First-principles data

Compound  Space group  Case  Method  Result
hexagonal Sr₂Mg₆Sn₃  P-62m  -  PBEsol  formation energy -0.35 eV/atom
Zr2Sb  I4/mmm  (100) surface, 10.2 Å film  r²SCAN+SOC  work function 3.56 eV